Computed values

As1 Cs2 Mg4 Rb2 Sb3 in No. 107 (on the lattice of Cs2K2Mg4Sb3As) was studied in r2SCAN meta-GGA, where its electron effective mass equals 0.32 mₑ.
Within r2SCAN meta-GGA, KAg3ZrSe2S2 in Cmm2 (+3% biaxial strain in the (001) plane, other dimensions held) is found to have an electron effective mass of 0.32 mₑ.